DFT results

PBEsol gives the band of the O-H stretch of hydrogen-bonded OH bonded to two Zn (one mode per cell) at the reacting site after the step O-SiH2(NEt2)* + H2O → O-SiH2(OH)* + HNEt2 (earlier: SiH2(NEt2)2 binds at O-H and loses NEt2 as HNEt2) on amorphous InGaZnO4 with 6.9 OH per nm² (1.2 nm² cell) (remark: not checked against measurements; one small patch, and a learned potential made the glass; the product may have lower forms; rough, from few k-points) a per-cell infrared absorption intensity summed over x and y in the surface plane of 640 km/mol.
PBEsol predicts that the band of the Hf-O stretch of O bonded to Hf and Zn (mixed with the motion of the slab's own bonds; one mode per cell) at the reacting site after the step Hf-O-H* + ZnEt2 → Hf-O-ZnEt* + C2H6 (earlier: HfCl4 binds at O-H and loses Cl as HCl, then H2O replaces the grafted group's Cl with OH, releasing HCl (three times)) on α-cristobalite SiO2(101) with 4.9 single silanols per nm² (1.6 nm² cell) (remark: not checked against measurements; another conformer than in r2SCAN+rVV10; the product may have lower forms; less sure, as it couples to atoms that were held) has an integrated IR absorption intensity per cell, polarised along the surface normal of 56 km/mol.
PBEsol gives the band of the antisymmetric deformation of CH3 bonded to N (mixed with the umbrella of CH3 bonded to N; the higher in wavenumber of 2 such; 2 modes per cell) at the reacting site after the step SiMe3* → SiMe2* + Me* (earlier: SiMe3(NMe2) dissociates at its bond to NMe2) on clean Ru(0001) surface (cell covering 1.0 square nanometres) (remark: not checked against measurements; the product may have lower forms) an integrated IR absorption intensity per cell, polarised along the surface normal of 4.5 km/mol.
r²SCAN+rVV10 predicts that the band of the antisymmetric C-H stretch of CH3 bonded to Si (6 modes per cell) at the reacting site after the step O-H* + SiMe3(NMe2) → O-SiMe3* + HNMe2 on TiN(111), with a full layer of O in the places of the next N, and H on one O in three (0.9 nm² cell) (remark: not checked against measurements; an idealized termination; the product may have lower forms) has an integrated IR absorption intensity per cell, polarised along the surface normal of 6.0 km/mol.
PBEsol gives the band of the twist of SiH2 bonded to C and Si (mixed with the antisymmetric Si-C stretch of C bonded to four Si; one mode per cell) at the reacting site after the step Si2H6(g) → Si2H5* + H* (at the two atoms of one dimer (bare Si and bare C)) on clean Si(001)-2×1 (2.4 nm² cell) (remark: not checked against measurements; the product may have lower forms; rough, from few k-points) a per-cell infrared absorption intensity summed over x and y in the surface plane of 300 km/mol.
PBEsol gives the band of the N-H stretch of hydrogen-bonded NH bonded to two Si (one mode per cell) at the reacting site after the step N-HfCl(NH2)2* + NH3 → N-Hf(NH2)3* + HCl (earlier: HfCl4 binds at N-H and loses Cl as HCl, then NH3 replaces the grafted group's Cl with NH2, releasing HCl (twice)) on β-Si$_{3}$N$_{4}$(0001) functionalized with NH$_{2}$ at 6.0/nm² and NH at 6.0/nm² (cell covering 1.5 square nanometres) (remark: not checked against measurements; the product may have lower forms; rough, from few k-points) a per-cell infrared absorption intensity summed over x and y in the surface plane of 1700 km/mol.
rev-vdW-DF2 predicts that the band of the C-O stretch of CO bonded to Ru (the lower in wavenumber of 2 such; one mode per cell) at the reacting site after the step Ru(dmbd)(CO)3 → Ru(dmbd)(CO)2* + CO* (dmbd = 2,3-dimethylbutadiene) on clean Al(111) surface (cell covering 1.1 square nanometres) (remark: not checked against measurements; the product may have lower forms) has an integrated IR absorption intensity per cell, polarised along the surface normal of 0.2 km/mol.
r²SCAN+rVV10 gives the band of the bend of GeH bonded to three Ge (4 modes per cell) beside the reacting site before the step H2S(g) → SH* + H* (at two bonded surface atoms (bare Ge and bare Ge)) on Ge(110) covered with hydrogen except at the reacting site (cell covering 1.4 square nanometres) (remark: not checked against measurements) an integrated IR absorption intensity per cell, polarised along the surface normal of 2.4 km/mol.